Calculated properties

W2N in I41/amd, Mn migration by the interstitial mechanism; RPBE on r²SCAN geometries; Mn magnetic moment at the saddle point 0 μ_B
tetragonal Cu-Al compound CuAl2 in I4/mcm, interstitial F paired with Mn substituting for Cu, θ-type cell of 96 sites, r = 4.24 Å, zero common host neighbours, 2 Al around F; DFT-r2SCAN (remark: the functionals find different magnetic states); atomic magnetic moment of manganese 2.73 μ_B; atomic magnetic moment of fluorine 0.00 μ_B
tetragonal Ti-Al compound TiAl3 in I4/mmm, manganese diffusion by exchange with a vacancy, initial configuration Mn on Al site plus V(Al), ground-state pair has Mn shifted to the Ti site; optB86b-vdW on r²SCAN geometries; Mn magnetic moment in the lowest-energy configuration 2.36 μ_B
hexagonal tantalum aluminum carbide Ta2AlC in P63/mmc, manganese hopping between interstitial positions; RPBE on r²SCAN geometries; Mn magnetic moment at the saddle point 2.34 μ_B